Ir2CuB (P63/mmc), (10-10) face
functional: DFT (r2SCAN)
work function Φ: 5.33 eV

Hf2Zr2HgC3Bi2 (P-3m1)
functional: DFT (r2SCAN)
formation enthalpy: -0.78 eV/atom

Cu2Zn3SiS6 (C2), (001) surface, slab: large
functional: the study of adsorption in HSE06 (starting from r2SCAN's structures)
E_ads of CO (HSE06): -0.63 eV

GeSiS4 (I-4)
functional: an optimally tuned hybrid with spin-orbit coupling
calculated band gap: 4.28 eV

ScWC2 (R-3m), (10-14) face, sites: 1
functional: RPA, on RPBE's structures
RPA adsorption energy of H: -0.42 eV

Co5Ga3 (Cmmm)
functional: DFT (r2SCAN)
magnetic moment per atom: 0.76 μB/atom

Pd2Cd3 (P4132)
functional: r2SCAN+rVV10
cell volume per atom: 17.7 Å3/atom

ErScNi (Pmc21), (010) face, another termination, nonmagnetic calculation
functional: DFT (r2SCAN)
work function Φ: 2.75 eV